| Formula | Symmetry | Method | Result |
|---|---|---|---|
| RbTlVCl4 | I4mm | r2SCAN+U+rVV10 | average Bader charge of Rb 0.87 e; average Bader charge of Tl 0.78 e; average Bader charge of V 1.45 e; average Bader charge of Cl -0.77 e |
| Cs2ThBrCl5 | I4mm | r2SCAN+rVV10 | electron DOS effective mass 20 mₑ; Nc at 300 K 2.2e+21 cm⁻³; ΔE to next CB 0.21 eV; mh* 2.3 mₑ; effective hole mass for density of states calculations 4.5 mₑ; effective DOS Nv (T = 300 K) 2.4e+20 cm⁻³ |
| Mg-Ti-Zn compound MgTi4Zn5 | P4/mmm, #123 | r2SCAN meta-GGA | electric field gradient Vzz at Mg 0.43 ×10²¹ V/m²; Mg-site field-gradient asymmetry parameter 0.00; Mg NQCC (absolute value) 2.07 MHz; highest Mg NQR frequency 0.622 MHz |
| SiSe2 | P-4m2, #115 | r2SCAN+rVV10 shifted to the HSE06 gap | refractive index at 589 nm (E ⊥ c) 2.67; nc(589 nm) 2.60 |